- Mg3Sb2 in P-3m1: DFT (r2SCAN) r2SCAN band gap before spin-orbit correction 0.59 eV; vs experiment: band gap 0.82 eV (hexagonal)
- Ga2SnTe4 in Cccm: r2SCAN+rVV10 me*[001] 0.17 m₀, electron m* (∥ a) 0.20 m₀, electron effective mass along b 0.24 m₀
- Au3Bi2Rb3 in R-3m, #166: r2SCAN+rVV10 cell volume per atom 33.0 A^3/atom
- CoLa2Si3 in Fmmm, #69: DFT (r2SCAN) net spin moment 0.00 μB/atom
- Ga8Pd2Pt3 in Cmmm, #65: DFT (r2SCAN) DOS at the Fermi level 0.36 per eV per atom
- MnCoNi2 in P4/mmm: DFT (r2SCAN) imaginary part of the interband dielectric function at 3 eV 15, imaginary part of the interband dielectric function at 5 eV 6.2
- B7CrHo3 in Cmcm, #63: DFT (r2SCAN) 5d-projected local density of states at the Fermi level per eV per holmium atom 0.31, 3d-projected local density of states at the Fermi level per eV per chromium atom 0.40, 2p-projected local density of states at the Fermi level per eV per boron atom 0.080
- Ce3Na4S8Tl in R-3m, #166: DFT (r2SCAN) maximum ρλ over the transport axes 495 ×10⁻¹⁶ Ω m², transport spin polarization Pt -16 %